Calculated properties

Cs$_2$CdAsH [P2$_1$/m, no. 11], (100) slab, 21.7 Å thick film / N12-SX / ionization energy 2.2 eV
YI$_3$ (yttrium iodide), sheet / HSEsol / ionization energy 7.3 eV
Cd$_5$S$_3$Se$_2$ [Cm, no. 8], (010) slab, 6.3 Å thick film / HSE06@PBE / ionization energy 6.4 eV
BaCaO2 [Pnma], (010) surface, 5.5 Å film / PBEsol / ionization energy 2.6 eV